Simulation summary

[HSE] Mg3 Pt1 Si2 Y3(10-10) slab (P-62m), 6.2 Å film (remark: doubtful: it includes the strain energy of another functional's geometry): E_surf = 1.38 J/m²
[r²SCAN+rVV10] Mg5 Rh6 V1(010) slab (Cmmm), 12.9 Å film (remark: doubtful: it includes the strain energy of another functional's geometry): E_surf = 1.76 J/m²
[EAM (force field)] Al1 Cu1 Ni2(100) slab (I-4m2), 7.1 Å film: E_surf = 1.50 J/m²
[HSE12] Rb2TlBr3 (Immm), (100) surface, 9.5 Å film (remark: doubtful: it includes the strain energy of another functional's geometry): E_surf = 0.17 J/m²
[HSE] I3 In1 Sn1(110) slab (C2/m), 8.6 Å film: E_surf = 0.07 J/m²
[HSE] Ca1 Ga2 Pt2(100) slab (I4/mmm), 8.2 Å film (remark: doubtful: it includes the strain energy of another functional's geometry): E_surf = 1.06 J/m²
[LAK] LuAP (lutetium orthoaluminate), (001) face, 10.2 Å film (remark: doubtful: it includes the strain energy of another functional's geometry): E_surf = 1.87 J/m²
[r²SCAN] HfIrCoIn (F-43m), (110) surface, 9.0 Å film (remark: doubtful: it includes the strain energy of another functional's geometry): E_surf = 1.92 J/m²